{"compound": "monoclinic Co2SbAsS2", "space_group": "No. 4", "system": "uniaxial [001] strain of +3%", "method": "HISS", "calculated band gap [eV]": 1.79}